First-principles data

Compound, Space group, Case, Method, Remark, Result
"Si(100)-(2×1), with one H on each dimer atom", -, "reaction Si-H* + SiH3(NSi2H6) → Si-NSi2H6* + SiH4 (ligand's swap with surface hydrogen), 1.18 nm² cell", HSE06-D3(BJ)//r2SCAN+rVV10 with a ωB97M-V cluster correction, not checked against measurements, E(pre-reaction complex) − E(surface) − E(gas-phase reactant) -0.60 eV; energy of the separated products relative to the separated reactants -0.30 eV; reaction energy from isolated reactants to adsorbed products (before desorption) -0.51 eV; desorption energy of the gas-phase product 0.21 eV
non-crystalline HfO2 with 6.7 surface OH groups per square nanometer, -, "reaction [C5H13O2Si]* + Hf(MeCp)2Me(OMe) → Me* + [C5H13O2Si]Hf(MeCp)2(OMe)* (Hf(MeCp)2Me(OMe) = methoxo(methyl)bis(methylcyclopentadienyl)hafnium) at a full inhibitor layer of trimethoxy(propyl)silane (bound by Si(nPr)(OMe)3 + H* → SiC5H13O2* + CH4O; 2.5 per nm²), slab cell with a surface area of 1.19 nm²", rev-vdW-DF2//r2SCAN+rVV10, "not checked against measurements; from a constrained structure, not a true saddle; one patch of a glass that a learned potential made", energy of the transition state with respect to the separated reactants 2.74 eV; energy barrier with respect to the adsorbed state 3.46 eV
amorphous HfO2/amorphous SiO2 heterostructure, -, O atom (bonded to 3 Hf at 2.04 to 2.11 Å; 4.2 Å from the defect's centre; 1.6 Å into the amorphous HfO2 from the interface) at interstitial H (charge +1; 4.6 Å into the amorphous HfO2 from the interface) in a stack, HSE06 ΔSCF, atoms' shifts narrowly missed their lab check; one small model of the interface, "ΔBE (O 1s, same atom, with defect minus without) 0.19 eV"
CH3CH2CH2CH_ad → CH3CH2CH2C_ad + H_ad on the (010) facet of ScSi terminated by both Sc and Si (axis lengths c < a < b), -, -, rev-vdW-DF2, this method missed its lab check; the program warned about an electronic state, "ETS − EIS, with the adsorbed reactant as initial state 0.85 eV"
low-density a-InGaZnO4 (ρ = 4.75 g/cm³), -, "In atom (bonded to 5 O; 2.91 Å from the defect) at interstitial H (charge -1; as H on metal; nearest metals Ga at 1.6 Å, In at 2.9 Å, Zn at 2.9 Å, In at 3.1 Å and Zn at 3.1 Å)", HSE06 on r2SCAN geometries, "such values missed their lab check, which had only other elements; a learned potential made the glass; the structure isn't a minimum in HSE06; usually not the lowest form at this charge; includes a lasting rearrangement of the glass", ¹¹⁵In NQCC (C_Q) 295 MHz
gas-phase reaction Zn(C2H5)(hfac) → Zn + CH3CH2OC(CF3)CHC(CF3)O, -, hfac: hexafluoroacetylacetonate, PBE0-D3(BJ), not checked against measurements, ΔrH(298 K) 189.1 kJ mol⁻¹; reaction entropy at 298 K and 1 bar 111 J/(mol K)
the reaction OH* → H* + O* on Al-terminated Al3Ta(110), -, -, harmonic transition-state theory on r2SCAN+rVV10//rev-vdW-DF2, the same calculation in rev-vdW-DF2 missed its lab check on barriers; a lower minimum than the products' lies just after the saddle, "lg(k_rev/s⁻¹) at 300 °C, site-normalised, unit coverages 4.5"
single Y atom on freestanding pristine monolayer 1H-MoSe2, -, -, RPBE on r2SCAN+rVV10 geometries, not checked against measurements; assumes that the spin changes freely, "ΔE‡ for passage through the sheet, relative to the landing site 2.12 eV"
"Ru(0001) with a 1,5-cyclooctadiene adlayer", -, "1.59 nm² cell, cod: 1,5-cyclooctadiene", rev-vdW-DF2, "not checked against measurements; a forced packing, past saturation", mean adsorption energy per adsorbate at 3.8 per nm² (negative values mean binding) -1.21 eV; mean adsorption energy per adsorbate at 4.4 per nm² (negative values mean binding) -0.34 eV
the reaction SiHCl* → SiH* + Cl* on Ir(111), -, -, harmonic transition-state theory on optB88-vdW//rev-vdW-DF2, the same calculation in rev-vdW-DF2 missed its lab check on barriers, "log10 of the forward rate coefficient in s⁻¹ at 200 °C 11.2; log10 of the forward rate coefficient in s⁻¹ at 300 °C 11.5; log10 of the forward rate coefficient in s⁻¹ at 400 °C 11.7; lg(k_rev/s⁻¹) at 300 °C, site-normalised, unit coverages 10.3"
ordered Hf0.5Zr0.5O2, #7, "Hf vacancy, polar orthorhombic phase, Hf and Zr in alternate (001) planes, charge -1, spin 1/2, about C1 symmetry, nucleus: Zr with 7 O at 2.04 to 2.29 Å, 5.12 Å from the atom with the most spin", DD-PBE0 on HSE06 geometries, the state is in doubt; the isotropic part is numerically unsure by about 3 MHz; the isotropic part lacks core polarization, ⁹¹Zr isotropic hyperfine coupling constant -0.42 MHz
8-formula-unit anatase TiO2 cell containing 1 Bi_Ti and 1 F_O, -, "lowest-energy configuration found, zero stress, space group Cm, ideal anatase axes with a ≤ b", PBEsol on r2SCAN+rVV10 geometries, this method missed its lab check; functionals give different space groups, ion-clamped dielectric constant in the a direction 6.05; high-frequency dielectric constant along b 6.69; electronic (ion-clamped) permittivity along c 6.24
Ge_S defect in a free-standing 2H-MoS2 monolayer, -, -, hybrid DFT (HSE06), "such sites, shapes and spins missed their lab check", "total spin magnetization for charge state -1 1 Bohr magnetons; d(Ge–Mo) to the nearest neighbour at q = -1 2.52 Å; atomic charge of Ge by Bader partitioning, total charge -1 0.10 e; total spin magnetization for charge state -2 0.0 Bohr magnetons; d(Ge–Mo) to the nearest neighbour at q = -2 2.65 Å; atomic charge of Ge by Bader partitioning, total charge -2 0.05 e"
amorphous Al2O3 with 7.2 OH per nm², -, "reaction O-H* + MoO2Cl2 → O-MoO2Cl* + HCl at a full inhibitor layer of butanoic acid (bound by nPrCOOH + OH* → C4H7O2* + H2O; 4.5 per nm²), 1.11 nm² cell, gas at 10 Pa", transition-state theory on rev-vdW-DF2//r2SCAN+rVV10, "not checked against measurements; from a constrained structure, not a true saddle; one patch of a glass that a learned potential made; the constraint may raise the top; the slab has a lower form; the true top may be higher; with estimated vibrations", "log10 of the net rate per site in s⁻¹ at 250 °C, ignoring competing reactions -21.7; log10 of the net rate per site in s⁻¹ at 400 °C, ignoring competing reactions -16.9; log10 of the net rate per site in s⁻¹ at 550 °C, ignoring competing reactions -13.8"
gaseous Ru(C6H6)(chd), -, "name: (benzene)(1,3-cyclohexadiene)ruthenium", binary-encounter-Bethe (BEB) theory on Hartree-Fock orbitals with an ωB97M-V threshold, not checked against measurements; Hartree-Fock's electronic state may differ from DFT's, Maxwellian-averaged ionization rate coefficient at an electron temperature of 2 eV 1.9e-15 m³/s; Maxwellian-averaged ionization rate coefficient at an electron temperature of 3 eV 1.1e-14 m³/s; Maxwellian-averaged ionization rate coefficient at an electron temperature of 5 eV 5.4e-14 m³/s; Maxwellian-averaged ionization rate coefficient at an electron temperature of 10 eV 2.5e-13 m³/s
bare (111)-oriented Cu2O surface, -, "ordered monolayer of the thiol C11H24OS (R-SH → RS* + H*, R = 11-hydroxyundecyl, H* on a surface anion)", BEEF-vdW on rev-vdW-DF2 geometries, "not checked against measurements; a non-stoichiometric surface may be more stable; a small difference, which magnifies errors; at one density or more, the molecules pull a cation off the surface, and may etch it; at one density or more, includes a rearrangement of the surface", "incremental reaction energy per added molecule (3.23 → 4.84 nm⁻², negative if exothermic) -2.0 eV"
bare W(110), -, "Cl atom (in Cl4Ta; bonded to Ta, and to W of the surface; one of 3 alike) of reacted TaCl5 (split into Cl4Ta (on W) and Cl (on W)), coverage 0.88 per nm²", PBEsol ΔSCF on r2SCAN+rVV10 geometries, not checked against measurements; other products may be lower, Cl 2p3/2 XPS chemical shift (work function of the adsorbate-free surface added) from the average of the chemically distinct Cl atoms bonded to Ta in gas-phase TaCl5 -2.03 eV
wurtzite GaN with Mg on 4.17% of the cation sites and Ta on 2.08% of the cation sites, -, "stress-free, one quasi-random Ga45Mg2TaN48 cell", DFT (PBEsol), not checked against measurements, √(C33^D/ρ) 7.72 km/s
amorphous SiO2 of low density, -, "one CO2 molecule, at one cell's lowest site, centred 2.93 Å from the nearest atom of the undisturbed glass, closest contact C to O 2.94 Å", r2SCAN+rVV10, not checked against measurements; the glass is a bond-switching model, incorporation energy relative to the isolated gas species (negative if bound) -0.45 eV; ZPE correction to E_sol 0.02 eV
amorphous Si3N4 with surface densities of 4.3 NH2 and 4.3 NH per nm², -, "tricarbonyl(trimethylenemethane)ruthenium adsorbed on a full inhibitor layer of butyltrihydroxysilane (bound by Si(nBu)(OH)3 + NH2* → SiC4H11O3* + NH3; 3.4 per nm²), 10 Pa gas pressure, 1.16 nm² cell", transition-state theory on optB88-vdW//r2SCAN+rVV10, not checked against measurements; one patch of a glass that a learned potential made; the slab has a lower form; with estimated vibrations, "log₁₀ of the equilibrium fractional surface coverage of the undissociated molecule at 250 °C, reactions excluded -7.5"
the gas-phase ligand exchange TaF5 + Zn(C2H5)2 → Ta(C2H5)F4 + Zn(C2H5)F, -, -, collision-limit rate theory on ωB97M-V//ωB97X-D3(BJ), "not checked against measurements; no saddle was found, and the real rate may be far lower", log₁₀ of the upper-bound fraction of reactive collisions at 100 °C (infinite-pressure limit) -5.6; log₁₀ of the upper-bound fraction of reactive collisions at 200 °C (infinite-pressure limit) -4.3; log₁₀ of the upper-bound fraction of reactive collisions at 300 °C (infinite-pressure limit) -3.4; log₁₀ of the upper-bound fraction of reactive collisions at 400 °C (infinite-pressure limit) -2.8
VAl3 (vanadium trialuminide), #139, "(001) slab, outer planes as cut: AlV/Al2/AlV/Al2 at depths of 0.0/2.1/4.1/6.2 Å, axes: 3.8 × 3.8 × 8.3 Å", r2SCAN+rVV10//rev-vdW-DF2, not checked against measurements, work function 4.41 eV
bare (0001) face of cobalt, -, "MoCl5 adsorbed on a full inhibitor layer of (dimethylamino)trimethylsilane (bound by SiMe3(NMe2) → SiC5H14N* + ½ H2; 2.0 per nm²), less one molecule per cell,, slab cell with a surface area of 1.47 nm²", rev-vdW-DF2//r2SCAN+rVV10, not checked against measurements, "molecular adsorption energy, E(surface + molecule) − E(surface) − E(molecule) -4.61 eV"
reaction B(SiH3)3(g) + e⁻ → B(SiH3)2(g) + SiH3⁻(g), -, -, r2SCAN-D4//ωB97X-D3(BJ), not checked against measurements, 0 K thermochemical threshold energy 1.98 eV